At the r2SCAN+SOC level, a (112̄0)-oriented Cd₂Hg₂STe₃ surface in R3m (d_slab = 6.7 Å) (remark: doubtful: it includes the strain energy of another functional's geometry) shows a surface energy per unit area of 0.21 J/m^2. According to HSE06+D3, a sheet of InGaSSe in P3m1 (4 layers) (remark: doubtful) has a VBM depth below vacuum of 6.08 eV. According to PBEsol, a neutral Be-on-W antisite in C14 Be2W in P63/mmc (36-atom cell) has a DOS near EF (about ±0.4 eV) of 0.272 states/eV per atom. At the vdW-DF level, Mn substituting for Mg (next to 4 Mg and 12 Zn) in Mg3IrZn8 in P3m1 (1 in 9) (remark: doubtful: it includes the strain energy of another functional's geometry) shows an energy of substitution of 0.26 eV. At the PBEsol level, CuAl₅ in P4/mmm shows a DOS near EF (about ±0.4 eV) of 0.347 states/eV per atom. At the r2SCAN level, a (010)-oriented Au₃GeSb surface in P1̄ (d_slab = 18.7 Å) shows an electron work function of 4.73 eV. According to PBEsol, a (010)-oriented Bi₃InSe₆ surface in P2₁/m (d_slab = 6.2 Å) has a calculated min. direct gap of 1.118 eV. At the r2SCAN level, a neutral Hf interstitial in HfFeGe in P4/nmm (24-atom cell) (remark: doubtful: the average over energy may be far from the value at the Fermi level itself, and can even change the other way) shows a DOS near EF (about ±0.4 eV) of 0.513 states/eV per atom. According to PET-OMAD-S+D3(BJ) (machine-learned potential), Cu₂HgGeTe₂S₂ in Pmn2₁ has a ΔHf of -0.16 eV atom⁻¹. At the N12 level, TaNbRu4Rh2 in Pmm2 shows a DOS near EF (about ±0.4 eV) of 0.990 states/eV per atom. At the MACE-MPA-0 (machine-learned potential) level, a neutral O vacancy defect (4-fold site) in AgPd₂AuO₄ in P2/m (24-atom supercell, elemental reference states) shows a formation energy E_f of 1.66 eV. At the HSE06 level, A15 Cr₃Rh in Pm3̄n shows a DOS near EF (about ±0.4 eV) of 0.941 states/eV per atom. According to rVV10, an isolated sheet of PbGe₂Br₆ in C2/m (3-layer slab) has an electron effective mass of 0.29 m_0. According to r2SCAN, La₂Pt₄AlSi₃ in C222 has a cell length a of 6.072 Å, a b-axis lattice constant of 6.074 Å and a c of 10.05 Å. At the HSE06 level, HfTi₄MoN₆ in C2/m shows a DOS near EF (about ±0.4 eV) of 0.297 states/eV per atom. According to HSE06, a (010)-oriented Rb₂AgTaS₄ surface in Fddd (d_slab = 13.5 Å) has an electron affinity χ of 2.44 eV.